Task: estimate the r2SCAN meta-GGA result for orthorhombic K2NaInP2 [No. 72].
Answer: r2SCAN high-frequency relative permittivity 5.85

Q: What does HSE06 hybrid DFT give for two-layer pseudowollastonite (calcium metasilicate)?
A: The calculated E_gap is 6.57 eV.

Task: estimate the r2SCAN meta-GGA result for a (010)-oriented surface of orthorhombic strontium orthosilicate (Sr2SiO4) [No. 62] (differently terminated) (remark: may be polar).
Answer: E_surf 1.67 J/m^2

Task: estimate the r2SCAN+rVV10 result for monoclinic germanium disulfide (GeS2) [No. 15].
Answer: shallow-donor binding energy in the hydrogenic effective-mass approximation 135.8 meV, orbit radius of a donor electron in the hydrogenic model 6.2 Å and static permittivity εs in the screened Coulomb potential of a point charge 8.6

Q: What does DD-r2SCANH with spin-orbit coupling give for TlAg7Ga8O16 [C2/m]?
A: The calculated E_gap is 2.28 eV.

Q: What does r2SCAN meta-GGA give for monoclinic Sc31AlO32(O2)16 [No. 8]?
A: The enthalpy of formation is -3.11 eV per atom.

Task: estimate the r2SCAN+rVV10 result for rhombohedral ZrTi6Sn4 [No. 166].
Answer: rigidity modulus 50 GPa and E 131 GPa

Q: What does r2SCAN+rVV10 give for a (01-12)-oriented L11 NiCu surface?
A: The E_surf is 2.21 J/m^2.

Task: estimate the r2SCAN meta-GGA result for a (111)-oriented monoclinic Sr2ScIrO6 surface [No. 12].
Answer: E_surf 1.46 J/m^2

Task: estimate the r2SCAN meta-GGA result for interstitial Cl in SrMg8Ga4 [I4/mmm].
Answer: binding energy Eb of one inserted Cl atom 1.87 eV, relaxation volume of one Cl interstitial 22.1 Å^3 and change in the cell's net magnetic moment due to a single chlorine interstitial 0.00 Bohr magnetons

Q: What does r2SCAN meta-GGA give for triclinic Mg7OsBe8Si16P32 [No. 1]?
A: The average volume per atom is 18.6 Å^3/atom.

Task: estimate the the study of adsorption in HSE06+D4 (starting from r2SCAN's structures) result for a (110)-oriented β-lithium phosphate surface.
Answer: adsorption energy E_ads of H2O calculated using HSE06 with the D4 dispersion correction -0.80 eV, adsorption energy E_ads of NH3 calculated using HSE06 with the D4 dispersion correction -0.73 eV and H2O adsorption energy minus NH3 adsorption energy using HSE06 with Grimme's D4 dispersion correction -0.07 eV

Q: What does r2SCAN meta-GGA give for ferroelectric LiTaO3 [R3c]?
A: The enthalpy of formation is -2.95 eV per atom.
Experiment gives LiTaO3 (R3c) a formation enthalpy of -1419.2 kJ/mol (hexagonal, 298 K).

Task: estimate the r2SCAN meta-GGA result for a (11-1)-oriented monoclinic Ba2Rh2Sn surface [No. 15].
Answer: WF 2.41 eV

Task: estimate the RPBE result for the (101) surface of Ti2Ge [I4/mcm].
Answer: H adsorption energy (RPBE) -0.94 eV, OH adsorption energy (RPBE) -1.73 eV and DFT-RPBE adsorption energy of atomic hydrogen minus that of OH 0.79 eV

Q: What does r2SCAN+rVV10 give for monoclinic Cu2HgSnTe3S [No. 8]?
A: The magnetic moment is 0.00 μB/atom.

Task: estimate the r2SCAN+rVV10 result for a neutral Te vacancy in Li3Tm4Te8 [P-3m1] (Te-rich).
Answer: formation energy E_f 1.54 eV

Q: What does the study of a defect in DD-RSH-CAM (with r2SCAN+rVV10's lattice and size correction) give for a Cd interstitial in cubic ordered Mg0.75Zn0.25Se [No. 215]?
A: The DD-RSH-CAM donor ionization energy is 0.97 eV, the acceptor charge transition level (CTL) of the defect above EV in DD-RSH-CAM is 3.79 eV and the distance of the deepest charge transition level from the closer band edge, calculated with DD-RSH-CAM is 1.08 eV.

Task: estimate the r2SCAN meta-GGA result for tetragonal CuZnS2 [No. 122].
Answer: average volume per atom 18.4 Å^3/atom

Q: What does r2SCAN meta-GGA give for triclinic Sr2BiV3O11 [No. 2]?
A: The enthalpy of formation is -2.71 eV per atom.

Task: estimate the r2SCAN meta-GGA result for the (100) surface of Si2ON2 [Cmc21].
Answer: E_surf 2.72 J/m^2

Task: estimate the HSE06 hybrid DFT result for trigonal MgGeTeO6 [No. 149].
Answer: average volume per atom 10.8 Å^3/atom

Task: estimate the r2SCAN meta-GGA result for tetragonal ordered Mg0.5Hg0.25Zn0.25S [No. 82].
Answer: magnetic moment 0.00 μB/atom

Task: estimate the r2SCAN meta-GGA result for trigonal SrCeCu2Ge2 [No. 164].
Answer: calculated E_gap 0.00 eV

Q: What does HSE06 hybrid DFT give for Bi2Ga4O9 [Pbam]?
A: The HSE06 Fermi surface complexity factor for electrons is 1.1, the effective mass m* of electrons along the axis of smallest mass from the HSE06 hybrid functional is 0.52 m0, the HSE06 conduction-band effective mass in the heavy-mass direction is 1.56 m0, the minimum same-k energy spacing from the lowest conduction band to the next near the conduction band minimum in HSE06 is 0.47 eV, the assured Nv*K* for electrons (HSE06) is 1.1 and the assured electron density-of-states effective mass (HSE06) is 0.78 m0.

Task: estimate the r2SCAN meta-GGA result for NiIrP [Pnma].
Answer: average surface energy of the equilibrium crystal shape 1.615 J/m^2, proportion of the equilibrium particle surface occupied by the dominant facet type 27 %, flatness of the equilibrium crystal shape 1.03, degree of elongation of the equilibrium particle shape 1.02, particle sphericity from the Wulff construction 0.96 and energy of formation for a particle 5 nanometres in size -0.270 eV per atom

Task: estimate the r2SCAN+rVV10 result for a (131)-oriented orthorhombic Y3AlS6 surface [No. 36].
Answer: E_surf 0.85 J/m^2

Task: estimate the a hydrogen-like model (on r2SCAN+rVV10's band mass) result for a Hg-on-As substitution in trigonal Ge2As2Se5 [No. 164] (remark: a hydrogen-like estimate).
Answer: energy of the defect's acceptor level (E_VBM = 0) 0.00 eV and energy separation between the deepest defect level and the nearest band edge 0.00 eV

Task: estimate the r2SCAN meta-GGA result for triclinic Sr24Hf6O35Se [No. 1].
Answer: average volume per atom 16.1 Å^3/atom

Task: estimate the a hydrogen-like model (on r2SCAN's band mass) result for interstitial Cu in In3Ga5O12 [Ia-3d] (remark: a hydrogen-like estimate).
Answer: EC − ED 0.01 eV

Q: What does r2SCAN meta-GGA give for tetragonal CrNi4 [No. 87]?
A: The enthalpy of formation is 0.04 eV per atom.

Task: estimate the r2SCAN meta-GGA result for monoclinic ordered Gd3Ga0.875Al0.125O6 [No. 8] (remark: the magnetic order is undecided).
Answer: maximum atomic magnetic moment μ_max 6.86 Bohr magnetons, magnetic polarization J 0.00 T and FM stabilisation energy against the most favourable competing order -3 meV per magnetic atom